First-principles data

HSE06 run on bixbyite Y2O3, iron replacing yttrium (Fe_Y), charge state 0, total spin 5/2, Y site with CN = 6 (avg. Y–O 2.28 Å), point group ≈ S6 finished: net spin on all the Fe atoms = 4.33 electrons, net spin on all the O atoms = 0.65 electrons, net spin on all the Y atoms = 0.02 electrons